Calculated properties

When a Ga atom (bonded to 4 O; 3.28 Å from the defect) at interstitial H (charge -1; as a hydroxyl; nearest metals Ga at 2.4 Å, In at 2.6 Å, In at 2.6 Å, Zn at 3.0 Å and Ga at 3.2 Å) in amorphous InGaZnO4 quenched at 270 K/ps is calculated with r²SCAN (remark: such values missed their lab check; a learned potential made the glass; it may ionize in a larger cell; metals trap two of the electrons, and in HSE06 such forms are almost never as stable as charge +1; includes a lasting rearrangement of the glass), the ⁷¹Ga quadrupolar coupling constant C_Q is 28.3 MHz and the electric field gradient asymmetry parameter is 0.56.